According to r²SCAN, InAl2NAsP (Pm) (superlattice period 1 + 1) has an average distance between As and its 4 nearest neighbours of 2.427 Å and an average distance between P and its 4 nearest neighbours of 2.372 Å.
According to HSE06, ZnSiAsP (I212121) (superlattice period 1 + 1) has an average distance between As and its 4 nearest neighbours of 2.397 Å.
According to r2SCAN+D3(BJ), UAs2O6 (C2/m) has an average distance between As and its 4 nearest neighbours of 1.943 Å.
According to r²SCAN, Ga2PAs (Cm) has an average distance between As and its 4 nearest neighbours of 2.434 Å.